Computed values

transition-state theory on ωB97M-V//r2SCAN+rVV10 gives bis(2,4-dimethylpentadienyl)ruthenium adsorbed on amorphous SiO2 with a methylated surface, used as a model of SiOCH, having 2.8 Si-CH3 and 1.4 OH per square nanometer (10 Pa gas pressure, 1.45 nm² cell) (remark: not checked against measurements; one patch of a glass that a learned potential made; the slab may have a lower form) a log10 of the equilibrium fractional coverage by the intact molecule, ignoring reactions (250 °C) of -4.8.